Crystal, Symmetry, Functional, Result
BaLaCuO2(BO3), "P4bm, no. 100", HSE06, electronic permittivity 4.06; refractive index 2.01; birefringence 0.137; reflectance below the gap 0.113; electronic polarisability 14.1 Å³ per formula unit
BaZnGeSe4, "Ama2, no. 40", r2SCAN and r2SCAN+rVV10, electronic permittivity 5.66; ionic permittivity 3.49; refractive index 2.38; birefringence 0.255; reflectance below the gap 0.166; electronic polarisability 29.0 Å³ per formula unit